At the optB88-vdW//rev-vdW-DF2 level, the dissociation of adsorbed CCHC to adsorbed CHC and C on the Rh(111) surface with atomic nitrogen preadsorbed at a coverage of 6.0 nm⁻² (1.01 nm² surface supercell) (remark: the same calculation in rev-vdW-DF2 missed its lab check on clean surfaces' barriers; the layer has a lower arrangement that the search missed) shows an activation barrier relative to the adsorbed reactant of 1.55 eV, a reverse activation barrier from the separately adsorbed products of 0.77 eV and a change in apparent activation energy relative to the clean surface, both measured from the gas phase of 1.31 eV.

At the LC-ωPBE-D3(BJ)/SMD//B3LYP-D4 level, the SiF3-NHSiH3 + H2O reaction in aqueous solution (Si–N cleavage, silicon nitride cluster model) (associative mechanism, in pure water, 2 extra water molecules treated explicitly) (remark: this method missed its lab check; the change with temperature is unreliable; ωB97M-V's Si-N barriers are far below those from measured etch rates) shows a per-bond log10 TST rate (rate in s⁻¹) in water alone at T = 80 °C of 4.9 and a per-bond log10 TST rate (rate in s⁻¹) in water alone at T = 160 °C of 4.9.

According to r2SCAN, an O atom (bonded to 2 Ga and 2 Zn; 2.65 Å from the defect) at interstitial H (charge +1; as a hydroxyl; nearest metals Zn at 2.4 Å, Zn at 2.4 Å, In at 2.5 Å, In at 2.6 Å and Ga at 2.7 Å) in amorphous oxide with a metal composition of In:Ga:Zn = 2:1:2 (remark: such values missed their lab check; a learned potential made the glass) has a C_Q(¹⁷O) of -2.95 MHz and an asymmetry ηQ of the quadrupole coupling tensor of 0.55.

According to TASK on r²SCAN geometries, InGaZnO4 (R3m) with Lu on 6.25% of the In sites (7.7×10²⁰ cm⁻³) (crystal with Ga and Zn in separate layers, periodic array of neutral dopants, at the undoped r2SCAN lattice, no spin-orbit coupling) (remark: not checked against measurements) has a ΔE_VBM (doped minus undoped, host cores aligned) of -0.004 eV, a VBM spectral weight of 99 %, a projection of the VBM state onto Lu of 0.0 %, a shift of the conduction band minimum on doping, referenced to the host atomic cores of 0.065 eV, an unfolded spectral weight of the conduction band minimum of 99 % and a Lu share of the CB edge of 0.6 %.

At the BEEF-vdW on rev-vdW-DF2 geometries level, an ordered monolayer of the aminosilane C10H17NSi (O-H* + R-SiMe2(NMe2) → O-SiMe2R* + HNMe2, R = phenyl) on Si(111), with one OH on each top Si atom (2.23 molecules/nm², 2 per cell) (remark: not checked against measurements) shows a monolayer formation energy per molecule from the uncoated substrate and the vapor (negative values favorable) of -0.80 eV.

At the RPBE level, CoAl (space group Pm-3m) (sheared along [100] on (001), cell otherwise free to relax) shows a τ_true at shear strain γ = 21% of 22.6 GPa, a τ_true at shear strain γ = 24.5% of 23.9 GPa, a τ_true at shear strain γ = 28% of 24.4 GPa and a τ_true at shear strain γ = 31.5% of 23.6 GPa.

According to HSE06 on r²SCAN geometries, a Zn atom (bonded to 4 O at 1.90 to 2.07 Å) (the higher in coupling of 2 such) in amorphous GaZnO_x (Ga/Zn = 1/5) (undefected host, quenched structure no. 5) (remark: such values missed their lab check; a learned potential made the glass) has a ⁶⁷Zn quadrupole coupling constant (C_Q) of 26.6 MHz.

According to RPBE on r²SCAN geometries, Cd at the C position in MoC (space group P-6m2) (remark: not checked against measurements) has a heat of solution of cadmium (references: bulk Cd, diamond-phase carbon) of 9.51 eV.

According to DD-PBE0 on HSE06 geometries, Ti on C's site in C (space group Fd-3m) (charge +1, spin 1/2, about C1 symmetry, nucleus: Ti with 12 C at 1.81 to 2.61 Å, part of the defect and with the most spin) (remark: transition-metal guests' couplings missed their lab check; the orbital term is left out, and may be large) has a ⁴⁷Ti anisotropic hyperfine coupling b (A∥ = a + 2b) of -6.48 MHz.

According to RPBE//rev-vdW-DF2, the decomposition of *HCOOH to *HCO and *OH on (CH3)3CN-modified Mo(110) ((CH3)3CN coverage 1.7 nm⁻²) (1.75 nm² surface supercell) (remark: any barrier to entering the layer is left out) has a saddle-point energy with respect to the gaseous reactant of -0.34 eV.

According to RPBE ΔSCF on r²SCAN+rVV10 geometries, an O atom (in CO2; bonded to C; accepting 2 H bonds from N) of reacted CO2 (turned into CHNO2 (with NH from the slab, on Ti)) on NH/TiN(111) (1 ML, bulk-continuation N sites) (θ = 1.08 nm⁻²) (remark: not checked against measurements; an idealized termination; other products may be lower) has a ΔBE(O 1s) vs. O bonded to C in CO2(g) (adsorbate-free surface work function Φ added) of -8.06 eV.

At the r²SCAN + T-matrix level, C at the Zn position in wurtzite ZnO (charge state +2, C relaxed off-center) (remark: not checked against measurements; the defect's scattering is probably a little low; a charged defect's resonance can depend on the cell's size; rough, as an atom is too loosely held to be harmonic) shows a ν_res, lowest resonant scattering frequency of phonons, sharp or broad, from phase shifts of 1.3 THz.

According to r2SCAN, charge-compensated Ho-doped tetragonal Hf0.5Zr0.5O2 (P42/nmc) with Ho on 12.5% of cation sites and vacancies on 3.12% of O sites (σ = 0, single SQS configuration, Hf14Zr14Ho4O62) (remark: the same calculation in r2SCAN+rVV10 missed its lab check; the tetragonal cell is distorted, and is tetragonal only on average) has a mean static relative permittivity at constant strain of 38.7, an ε_min^S (static, smallest principal value) of 24.8, an intermediate principal static dielectric constant at constant strain of 37.9 and a maximum principal static dielectric constant, strain-clamped of 53.4.

According to r²SCAN+rVV10, the band of the O-H stretch of OH bonded to Si (one mode per cell) at the reacting site after the step O-HfI3* + H → O-HfI2* + HI (earlier: HfI4 binds at O-H and loses I as HI) on hydroxylated α-cristobalite SiO2(101) (single silanols, 4.9 OH/nm²) (1.6 nm² supercell) (remark: such values missed their lab check in r2SCAN+rVV10; the product may have lower forms) has a harmonic normal-mode frequency of 3817 cm-1, an anharmonic vibrational frequency in the Morse approximation of 3631 cm-1 and a vibrational wavenumber in the harmonic approximation with hydrogen exchanged for deuterium of 2779 cm-1.

According to r²SCAN+rVV10, fluorinated anatase TiO2(101), with 5.2 terminal F and 5.2 bridging F per nm², after adsorbing 5.2 HF per nm² (surface unit cell of 1.16 nm²) (remark: a rebuilt layer, which a real surface needn't reach) has a number of broken back bonds per cell of 30.

According to r2SCAN, an In atom (bonded to 6 O; 3.04 Å from the defect) at interstitial H (charge +1; as a hydroxyl; nearest metals In at 2.6 Å, In at 2.6 Å, Ga at 2.6 Å, Ga at 2.7 Å and In at 3.0 Å) in amorphous oxide with a metal composition of In:Ga:Zn = 3:2:1 (remark: such values missed their lab check, which had only other elements; a learned potential made the glass) has a C_Q(¹¹⁵In) of 89 MHz and an asymmetry ηQ of the quadrupole coupling tensor of 0.65.